According to RPBE//r2SCAN+rVV10, the reaction O-H* + SiH2Cl2 → O-SiH2Cl* + HCl (first ligand exchange) on wurtzite ZnO(10-10) surface, hydroxylated to 3.0 terminal OH nm⁻² and 3.0 bridging OH nm⁻², with 3.0 H2O nm⁻² (1.34 nm² cell) (remark: not checked against measurements) has an adsorption energy before reaction (negative if bound) of 0.28 eV, a reaction energy (from the separated reactants to the separated products) of 0.08 eV, a reaction energy (from the separated reactants to the separated products, at the best site found) of 0.09 eV, a reaction energy (from the separated reactants to the adsorbed products, before desorption) of 0.17 eV and a desorption energy of the gaseous product of -0.09 eV.
At the PBEsol on r2SCAN geometries level, Re on Ni's site in Ni3Si in Pm-3m (rich limits set by the pure elements or spontaneous vacancies, ignoring other compounds) (remark: not checked against measurements) shows a solution energy (Ni-rich, Re from bulk Re) of 1.71 eV and a solution energy (Si-rich, Re from bulk Re) of 1.00 eV.